Simulation summary

formula  case  theory  remark  result
CH3CH2CH3* dissociation to CH3CH2CH2* + H* over the Ru/Si-terminated CsCl-type RuSi(110) slab  -  rev-vdW-DF2  not checked against measurements  reaction energy relative to isolated adsorbed species, without coadsorbate interactions 0.55 eV
Ru(10-10) (clean surface)  reaction aniline → NHPh* + H* (by N-H scission), 0.92 nm² supercell  r²SCAN+rVV10  not checked against measurements; its electronic state is in doubt; r2SCAN+rVV10's magnetism here may be an artefact  reaction energy from the separated reactants to the adsorbed products, with the surface annealed -3.80 eV
reaction WH2(Cp)* → WH(Cp)* + H* on W(110)  -  optB88-vdW//rev-vdW-DF2  this method puts whole depositions too far uphill  reaction energy relative to isolated adsorbed species, without coadsorbate interactions -0.12 eV
CNH2* → CNH* + H* on Al/Rh-terminated RhAl(110)  -  optB88-vdW//rev-vdW-DF2  not checked against measurements  reaction energy relative to isolated adsorbed species, without coadsorbate interactions -0.13 eV